First-principles data

* Rb<sub>2</sub>Te<sub>4</sub>Zn<sub>3</sub> (Ibam, No. 72): Meep, on r2SCAN with the gap of HSE06 wire-grid extinction ratio at 248 nm 51.9 dB, wire-grid transmittance at 248 nm 41 %
* O<sub>6</sub>PbSr<sub>2</sub>Ti (P2<sub>1</sub>/c, No. 14): r2SCAN, averaged at 300 K, over all directions mean hole mass 3.01 mₑ
* BeGeHf (P6<sub>3</sub>/mmc, No. 194): phonons alone in r2SCAN, at 300 K mean free path of electrons at 300 K in r2SCAN 32.5 nm
* Ba<sub>2</sub>F<sub>9</sub>NTi<sub>2</sub> (P2, No. 3): r2SCANh calculated band gap 4.5 eV
* Sc<sub>2</sub>Se<sub>4</sub>Sn (Pnma, No. 62): r2SCAN+rVV10 bulk modulus 44 GPa
* ordered Hg<sub>0.25</sub>Cd<sub>0.75</sub>Se (Pmn2<sub>1</sub>, No. 31), (230) surface plane: r2SCAN+rVV10 surface energy 0.4 J/m²
* Mo<sub>6</sub>W (R-3m, No. 166), (10-14) surface plane: r2SCAN+D4 surface energy 3.6 J/m²
* As<sub>3</sub>RbSi<sub>3</sub> (Pmn2<sub>1</sub>, No. 31): HSE06 hybrid DFT calculated band gap 1.4 eV
* TiTaN2 (P63/mmc), (10-12) surface: r2SCAN meta-GGA work function 3.8 eV
* P<sub>2</sub>Se<sub>7</sub>Tb<sub>8</sub> (P-31m, No. 162): r2SCAN meta-GGA bulk modulus 72 GPa
* CuF<sub>4</sub>NO (P-1, No. 2): HSE06 hybrid DFT calculated least direct gap 3.55 eV
* Li5MgHf18N24 (P-3m1): GGA-PBEsol formation energy -1.7 eV per atom
* CrMoN4 (Pmmn): HSE06 hybrid DFT calculated band gap 0.9 eV
* GaLa<sub>2</sub>N<sub>3</sub> (Cmc2<sub>1</sub>, No. 36): r2SCAN meta-GGA volume 17 Å³ per atom
* Al<sub>4</sub>Be<sub>16</sub>Rh<sub>3</sub>Ru (P-43m, No. 215): r2SCAN meta-GGA density 4.85 g/cm³, energy above competing phases -10 meV/atom, cohesive energy 4.63 eV/atom, states at Fermi level 0.14 per eV per atom
* Ga<sub>2</sub>Ge<sub>2</sub>Ir<sub>2</sub>RuZn (Pnna, No. 52): HSE06 hybrid DFT (remark: k-mesh untested) lattice thermal conductivity along a at 300 K by the Boltzmann equation in HSE06 2.18 W/(m K), lattice thermal conductivity along b at 300 K by the Boltzmann equation in HSE06 2.32 W/(m K), lattice thermal conductivity along c at 300 K by the Boltzmann equation in HSE06 1.69 W/(m K), mean lattice thermal conductivity with one isotope of each element at 300 K by the Boltzmann equation in HSE06 2.08 W/(m K), lattice thermal conductivity in its best direction at 300 K by the Boltzmann equation in HSE06 2.32 W/(m K)
* calcite-type BO<sub>3</sub>Sc: DD-RSH-CAM calculated band gap 8.4 eV
* IrO<sub>6</sub>W (R-3, No. 148): r2SCAN+U density 7.57 g/cm³, energy above competing phases 97 meV/atom, states at Fermi level 0.14 per eV per atom
* O<sub>2</sub>Zr (C2/m, No. 12): r2SCAN0 formation energy -3.7 eV per atom; vs lab value: O2Zr (baddeleyite, P21/c): formation enthalpy -1097.5 kJ/mol (298 K)
* In<sub>2</sub>IrPd (Fm-3m, No. 225): r2SCAN meta-GGA formation energy -0.3 eV per atom
* Fe<sub>14</sub>MnSi<sub>7</sub>Ti<sub>6</sub> (R-3, No. 148), double counting: fixed, bands: r2scan, kelvin: 600: r2SCAN+DMFT at 600 K with a fixed double counting (remark: sensitive to the assumed scattering) paramagnet's power factor at 600 K by DMFT 9.5 μW/(cm K²)
* chalcopyrite-type BeP<sub>2</sub>Si: r2SCANh magnetic moment 0.0 μB per atom
* BReW (P4/mbm, No. 127): r2SCAN meta-GGA magnetic moment 0.0 μB per atom
* Be<sub>3</sub>O<sub>7</sub>Zr<sub>2</sub> (P-42<sub>1</sub>m, No. 113): HSE06 hybrid DFT calculated least direct gap 5.42 eV
* BH<sub>4</sub>P (P3<sub>1</sub>, No. 144), (10-10) surface plane: r2SCAN+rVV10 surface energy 0.1 J/m²
* GeHgS<sub>4</sub>Zn (I-4, No. 82), (103) surface plane: r2SCAN+rVV10 (remark: may be polar) surface energy 0.6 J/m²
* Mg2MoB6 (P6/mmm): r2SCAN meta-GGA largest atomic moment 0.47 μB, magnetisation 0.00 T, size of the spin polarisation at Fermi level 0.00 %, lead of parallel spins over the best other order -31.4 meV per magnetic atom
* Al<sub>5</sub>CuTi<sub>2</sub> (Pmmm, No. 47), spin-orbit: if heavy: phonons alone in r2SCAN, at 300 K phonon-limited resistivity at 300 K in r2SCAN, with any correction for spin-orbit coupling 8.39 μΩ cm, mean free path of electrons at 300 K in r2SCAN, with any correction for spin-orbit coupling 19.3 nm
* ordered Sn<sub>0.5</sub>Ge<sub>0.5</sub>S (P2<sub>1</sub>/m, No. 11): derived from AMSET without the carriers' screening of phonons (r2SCAN's bands fitted to HSE06's, with spin-orbit coupling), and from the phonons' Boltzmann equation (r2SCAN+rVV10) peak figure of merit with electrons at 600 K for the lattice scaled from 300 K 0.54
* Sc3Zr2N5 (I4/mmm): r2SCAN+rVV10 formation energy -2.2 eV per atom
* brannerite-type O<sub>6</sub>V<sub>2</sub>Zn, gap: HSE06, wavelength: 193, period: 100, width: 30, height: 150: Meep, on r2SCAN with the gap of HSE06 wire-grid extinction ratio at 193 nm 34.0 dB, wire-grid transmittance at 193 nm 29 %
* FHfRb<sub>2</sub>Te<sub>2</sub> (P-3m1, No. 164): r2SCAN+rVV10, from the optical spectrum plasma energy of the free electrons 2.78 eV